1. NiCu<sub>2</sub>S<sub>3</sub> [P-6m2]: r2SCAN net magnetization 0.18 μB per atom
2. ZnMnSb<sub>2</sub>O<sub>7</sub> [C2], +1.6% strain along [010], no Poisson relaxation: LDA largest atomic spin magnetic moment 4.657 μB, strain energy E<sub>s</sub> 0.834 meV per atom, uniaxial stress σ (positive in tension) 1.187 GPa
3. MoWS4 [P21/c], at 5 GPa: PBE spin polarization P close to the Fermi level -2.77 %
4. Ga<sub>6</sub>InAlSb<sub>6</sub>As<sub>2</sub> [Imm2], -1.6% uniaxial deformation along [010]: r2SCAN longest Sb bond length in the first coordination shell 2.728 Å, strain averaged over the two transverse directions 0.402 %
5. Co<sub>3</sub>Ni [Pm-3m]: PBEsol (remark: doubtful) polycrystalline longitudinal sound velocity 6.491 km/s
6. TiTe<sub>2</sub>, sheet: r2SCAN+D3(BJ) D(E) averaged from about 0.2 eV below to about 0.2 eV above E<sub>F</sub> 0.387 states/eV per atom
7. purple plague (Al<sub>2</sub>Au) [Fm-3m]: PET-MAD-S 1.6 (machine-learned potential) polycrystalline longitudinal sound velocity 4.484 km/s, polycrystalline transverse sound velocity 2.252 km/s, θ<sub>D</sub> from the mean sound velocity 285.6 K; vs measured: Debye temperature 192 K (from 197Au recoil-free fraction, Mössbauer recoil-free fraction)
8. TiHf<sub>2</sub>N<sub>3</sub> [Immm], -0.8% (001) biaxial strain: PBE calculated band gap E<sub>g</sub> 0.00 eV
9. NbTaSi<sub>2</sub> [R-3m], at 20 gigapascals: PET-MAD-S 1.6 (machine-learned potential) volume per atom 15.1 Å3/atom
10. BaAu2 [P6/mmm]: LDA mean magnitude of the group velocity on the Fermi surface 6.497 10⁵ m/s
11. Ge13Si3 [P3m1]: GFN1-xTB (tight binding) volume per atom 23.8 Å3/atom
12. TaGeSi [P4/mmm]: PBE D(E) averaged from about 0.2 eV below to about 0.2 eV above E<sub>F</sub> 0.266 states/eV per atom